{"compound": "9R perovskite BaSiO3", "system": "element: Si", "method": "r2SCAN, harmonic", "single-axis r.m.s. atomic displacement √⟨u²⟩ of Si at T = 298 K (r2SCAN meta-GGA) [Å]": 0.06}